Computed values

We ran r2SCAN+rVV10 on the reaction O-ZrCl(OH)2* + H2O → O-Zr(OH)3* + HCl (co-reactant's ligand exchange; following O-H* + ZrCl4 → O-ZrCl3* + HCl and then O-ZrCl3* + H2O → O-ZrCl2(OH)* + HCl and then O-ZrCl2(OH)* + H2O → O-ZrCl(OH)2* + HCl; the grafted Zr is bonded to one O and one OH of the surface) on α-cristobalite SiO2(101) with a single-silanol density of 4.9 nm⁻² (1.63 nm² surface cell) (remark: this method missed its lab check on barriers; the saddle may be that of another motion) and found that its activation energy from the adsorbed state is 0.89 eV, its energy of the transition state with respect to the infinitely separated reactants is 0.08 eV, its backward activation energy from the adsorbed product complex is 0.09 eV and its overall barrier Eb (biggest climb from any state to a downstream state, up to and including desorption) is 1.20 eV.
We ran r2SCAN+rVV10 on the reaction GeH3SiH3(g) → GeH2SiH3* + H* (dissociative adsorption) at the two atoms of one dimer (bare Si and bare Si) on otherwise H-covered Si(001)-2×1 (2.36 nm² cell) (remark: this method missed its lab check on barriers) and found that its activation energy from the adsorbed state is 0.21 eV, its energy of the transition state with respect to the infinitely separated reactants is -0.31 eV, its barrier ΔE‡ to the back reaction is 2.39 eV and its overall Ea (max. rise from any state to a later state) is 0.21 eV.
When the reaction SiHCl3(g) + H* → SiHCl2* + HCl(g) (exchange with a surface group; the two bonds swap partners) at a surface Ge atom on H-covered Ge(001)-2×1 (2.56 nm² cell) is calculated with rev-vdW-DF2//r2SCAN+rVV10 (remark: not checked against measurements), the activation energy from the adsorbed state is 1.56 eV, the TS energy vs. separated reactants is 1.30 eV, the backward barrier from the adsorbed products is 1.10 eV and the max(Ej − Ei) over all states i and later states j of the reaction path, including the desorbed state is 1.56 eV.
We ran HSE06-D3(BJ)//r2SCAN+rVV10 with a ωB97M-V cluster correction on the reaction N-H* + Zr(MeCp)2Me(OMe) → N-Zr(MeCp)2(OMe)* + CH4 (first ligand exchange) on β-Si3N4(0001) terminated with 6.0 NH2 and 6.0 NH groups per nm² (1.50 nm² surface cell) (remark: r2SCAN+rVV10 missed its lab check on barriers) and found that its activation energy from the adsorbed state is 1.86 eV, its energy of the transition state with respect to the infinitely separated reactants is 1.04 eV, its backward activation energy from the adsorbed product complex is 2.40 eV and its overall barrier Eb (biggest climb from any state to a downstream state, up to and including desorption) is 1.86 eV.